Computed values

We ran RPBE on a (001)-oriented surface of Ba2CaZn2 in I4/mmm, no. 139 and found that its N adsorption energy (RPBE) is -0.34 eV.